{"formula": "hexagonal SiC", "sg": "#187", "xc": "LDA", "remark": "doubtful: it includes the strain energy of another functional's geometry", "energy relative to the P3m1 structure [meV/atom]": 1273}